First-principles data

Within scalar-relativistic r²SCAN, a neutral Kr atom interacting with a neutral Rb atom in vacuum (different orbitals for different spins, lowest state found) is found to have a N↑ − N↓ at 0.7 Å separation of 1, a N↑ − N↓ at 0.8 Å separation of 1, a N↑ − N↓ at 0.9 Å separation of 1, a N↑ − N↓ at 1 Å separation of 3, a N↑ − N↓ at 1.1 Å separation of 3 and a N↑ − N↓ at 1.2 Å separation of 3. RhH(CO)3(ads) on Rh(111) was studied in rev-vdW-DF2, where its d_min(Rh_ads-Rh_surf) equals 2.62 Å, its shortest interfacial C–Rh bond, adsorbate C to surface Rh equals 1.98 Å, its shortest interfacial H–Rh bond, adsorbate H to surface Rh equals 1.81 Å, its longest Rh-C bond length in the adsorbate equals 2.02 Å, its longest C-O bond length in the adsorbate equals 1.23 Å and its Rh–O bond distance in the adsorbate equals 2.28 Å. Within HSE06 on r²SCAN geometries, an In atom (bonded to 4 O; 3.10 Å from the defect) at an O vacancy (charge +2; the missing O was bonded to 2 In, 1 Ga and 1 Zn; nearest metals Zn at 1.9 Å, Ga at 2.0 Å, In at 2.3 Å, In at 3.1 Å and In at 3.6 Å) in amorphous InGaZnO4 of low density (5.24 g/cm³) (remark: such values missed their lab check, which had only other elements; a learned potential made the glass; includes a lasting rearrangement of the glass) is found to have a C_Q(¹¹⁵In) of -208 MHz. the gas-phase reaction Rh(dmap)3 + H2 → RhH(dmap)2 + Hdmap (dmap: 1-dimethylamino-2-propoxo) was studied in PBE0-D3(BJ) (remark: not checked against measurements), where its ΔH_298K for the reaction equals -31.7 kJ/mol and its reaction entropy at 298 K and 1 bar equals 124 J/(mol K). An In atom (bonded to 4 O and 1 H; to 5 O without the defect; 1.93 Å from the defect) at an O vacancy holding two H (charge 0; as two H on metals; the missing O was bonded to 2 In and 2 Zn; nearest metals Zn at 1.9 Å, In at 2.1 Å, In at 2.2 Å, Zn at 3.0 Å and Zn at 3.3 Å) in non-crystalline In-Zn oxide of metal composition In:Zn = 1:2 was studied in HSE06 on r²SCAN geometries (remark: such values missed their lab check, which had only other elements; a learned potential made the glass), where its C_Q(¹¹⁵In) equals 298 MHz. The reaction Mo(MeCp)(CO)2(NO) → Mo(MeCp)(CO)(NO)* + CO* (Mo(MeCp)(CO)2(NO) = dicarbonyl(methylcyclopentadienyl)(nitrosyl)molybdenum) on clean (110) surface of tungsten (cell footprint 1.13 nm²) was studied in RPBE//r²SCAN+rVV10 (remark: not checked against measurements), where its final-state energy with products adsorbed, relative to reactants at infinite separation equals -3.60 eV. Within r²SCAN-D4/SMD//B3LYP-D4, the cleavage of the Ga–As bond by HF in water for the GaCl2(H2O)-AsH2 cluster model of GaAs (3 additional explicit water molecules, 1 M etchant, pathway in which the metal first binds the incoming group) (remark: this method missed its lab check; the change with temperature is unreliable; the metal has fewer neighbors than in many solids, so may react far more easily than its film; the metal may hold too few waters; ωB97M-V's barriers on metals are below measured ones) is found to have a log10 of the Eyring rate constant per bond (s⁻¹) at 80 °C and 1 M etchant of 6.4. The point defect Hf_Mg in rutile magnesium difluoride was studied in DD-RSH-CAM (remark: spin-orbit coupling matters here, and is left out; less sure for a partly filled d or f shell; the host's gap may be too wide), where its (2−/1−) CTL above the VBM equals 13.59 eV and its (2−/1−) CTL below the CBM equals 0.61 eV. gaseous AlMe(NEtMe) (name: (ethylmethylamido)(methyl)aluminium) was studied in ωB97M-V without VV10//ωB97X-D3(BJ) (remark: not checked against measurements), where its isotropic static electronic polarizability equals 15.0 Å3. CH2CCC(ads) on Ru(0001) was studied in rev-vdW-DF2 (remark: this method missed its lab check), where its E_f (vs. CH4(g), H2(g)) equals 4.48 eV. Within r²SCAN-D4//ωB97X-D3(BJ), the gas-phase dissociative ionization e⁻ + AlCl2(OiPr) → AlCl2⁺ + OiPr + 2 e⁻ (remark: not checked against measurements) is found to have a thermodynamic energy threshold E_thr at 0 K of 12.58 eV. t-phase (P42/nmc) HfO2 with La and Y dopants on 6.25% and 6.25% of the cation sites and compensating vacancies on 3.12% of the O sublattice (zero pressure, one Hf28La2Y2O62 SQS) was studied in DFT (r2SCAN) (remark: the same calculation in r2SCAN+rVV10 missed its lab check; the tetragonal cell is distorted, and is tetragonal only on average), where its mean static relative permittivity at constant strain equals 34.5, its smallest principal component of the clamped static dielectric tensor equals 22.2, its intermediate principal value of the clamped static dielectric tensor equals 37.4 and its largest principal static dielectric constant at fixed strain equals 43.9.